Calculated properties

DD-RSH-CAM predicts that Si replacing Al in ordered Sc0.125Al0.875N (Cm) (ordered compound, not a random alloy, Wyckoff site 4b, 4 × N at d_avg = 1.89 Å) (remark: a lower state may be missing; a further charge may be stable; this method missed its lab check) has a highest thermodynamically stable charge state of 1 e and a minimum stable charge q_min of -1 e.
ωB97M-V//r2SCAN+rVV10 gives the reaction H2S(g) → SH* + H* (dissociative adsorption) at two atoms of one trimer (bare As and bare As) on clean InAs(111)B-2×2 (1.92 nm² cell) (remark: r2SCAN+rVV10 missed its lab check on barriers; other bonds change too) a barrier for the reverse reaction of 0.60 eV.
ωB97M-V//ωB97X-D3(BJ) gives the gas-phase dissociative electron attachment e⁻ + WCpH → WCp + H⁻ (remark: not checked against measurements; a ground state's spin is unsure; a structure keeps a stray imaginary mode) a 0 K thermochemical limit for the reaction of 2.86 eV.
r2SCAN+rVV10 gives the B2H6/RuAl(110) adsorption system with a bare substrate (molecular adsorption, coverage 1.00 nm⁻²) (remark: at best metastable, as a reacted form is lower in r2SCAN+rVV10) an E_def,surf of 0.26 eV, a molecular deformation energy on adsorption of 0.10 eV, a ΔE_int of the deformed adsorbate and slab of -1.05 eV and a nonlocal dispersion contribution to the adsorption energy of -0.22 eV.